Calculated properties

With HISS, we obtain for orthorhombic Mg25Mn2Se27 (#44) (close pair) (remark: doubtful: it includes the strain energy of another functional's geometry) a pair interaction energy (negative = attractive) of 0.006 eV.

Calculations on triclinic In7GaGeP7 (#1) (middle pair) with DFT-PBEsol yield a pair interaction energy (negative = attractive) of -0.001 eV.

Calculations on triclinic Ca5H5BrCl9 (#1) (far pair) with DFT-PBEsol yield a pair interaction energy (negative = attractive) of -0.002 eV.

Calculations on triclinic Sc13Cu11B2O26 (#1) (far pair) with DFT (r2SCAN) (remark: doubtful: the cells may differ in a second way, such as a distortion that only some of them made, so their differences needn't come from the stated change) yield a pair interaction energy (negative = attractive) of -3.748 eV.

Calculations on triclinic Li2Ni13Au5 (#1) (close pair) with PET-OMat-S (machine-learned potential) yield a pair interaction energy (negative = attractive) of 0.039 eV.

With DFT (r2SCAN), we obtain for triclinic ZrIn7S8 (#1) (middle pair) (remark: doubtful: the reference from which the result counts may be unsound) a pair interaction energy (negative = attractive) of -0.963 eV.

With DFT (r2SCAN), we obtain for tetragonal Ca5LaAg4Ga2 (#123) (middle pair) (remark: doubtful) a pair interaction energy (negative = attractive) of -0.040 eV.

Calculations on orthorhombic Ta4B7P (#25) (middle pair) with HISS (remark: doubtful: it includes the strain energy of another functional's geometry) yield a pair interaction energy (negative = attractive) of -1.077 eV.

Calculations on monoclinic Ga5SiP2As3Sb (#8) (far pair) with optB88-vdW (remark: doubtful: it includes the strain energy of another functional's geometry) yield a pair interaction energy (negative = attractive) of -0.083 eV.

With vdW-DF3-opt2, we obtain for monoclinic Pd6Se7Cl (#6) (close pair) (remark: doubtful: it includes the strain energy of another functional's geometry) a pair interaction energy (negative = attractive) of 0.049 eV.

With DFT (LDA), we obtain for orthorhombic ZnIn5As5Sb (#42) (far pair) (remark: doubtful: it includes the strain energy of another functional's geometry) a pair interaction energy (negative = attractive) of -0.079 eV.

Calculations on triclinic Ta9Re2Si16 (#1) (close pair) with PET-OMAD-S (machine-learned potential) yield a pair interaction energy (negative = attractive) of -0.638 eV.

With DFT-PBEsol, we obtain for trigonal Si10C9Br (#156) (middle pair) (remark: doubtful: the reference from which the result counts may be unsound) a pair interaction energy (negative = attractive) of -0.458 eV.

With DFT-PBEsol, we obtain for Sn3InGe11C3 (P1) (close pair) (remark: doubtful: the cells may differ in a second way, such as a distortion that only some of them made, so their differences needn't come from the stated change) a pair interaction energy (negative = attractive) of -1.405 eV.

Calculations on orthorhombic Mg2FeCu7In2 (#35) (close pair) with DFT (r2SCAN) (remark: doubtful) yield a pair interaction energy (negative = attractive) of -0.129 eV.

Calculations on Hf9BiSi5 (Cmmm) (close pair) with HISS (remark: doubtful: it includes the strain energy of another functional's geometry) yield a pair interaction energy (negative = attractive) of 0.229 eV.

Calculations on monoclinic Ga2Al10SiAs5Sb6 (#8) (close pair) with hybrid DFT (HSE06) (remark: doubtful: it includes the strain energy of another functional's geometry) yield a pair interaction energy (negative = attractive) of -0.054 eV.

Calculations on Rb3K3Pd3SiC5 (P3) (far pair) with DFT-PBEsol yield a pair interaction energy (negative = attractive) of -0.600 eV.

Calculations on Y3MnAlPS6 (P1) (far pair) with MACE-MPA-0 (machine-learned potential) (remark: not the ground state) yield a pair interaction energy (negative = attractive) of 0.073 eV.

With r2SCAN+D3(BJ), we obtain for monoclinic Mg6W3O14N (#8) (close pair) (remark: doubtful: it includes the strain energy of another functional's geometry) a pair interaction energy (negative = attractive) of -2.307 eV.

Calculations on Sr2TaNb4CO8 (C2) (far pair) with MS-PBEl (remark: doubtful: it includes the strain energy of another functional's geometry) yield a pair interaction energy (negative = attractive) of 0.193 eV.

Calculations on monoclinic Ta6SbAs8P3 (#8) (far pair) with OFR2 (remark: doubtful: it includes the strain energy of another functional's geometry) yield a pair interaction energy (negative = attractive) of -0.031 eV.

With HSEsol, we obtain for orthorhombic Mg5CrSi6O18 (#44) (close pair) (remark: doubtful: it includes the strain energy of another functional's geometry) a pair interaction energy (negative = attractive) of 0.022 eV.

Calculations on LaPd4Zn7Ga (Cm) (far pair) with PET-OMAD-S (machine-learned potential) (remark: doubtful) yield a pair interaction energy (negative = attractive) of 0.004 eV.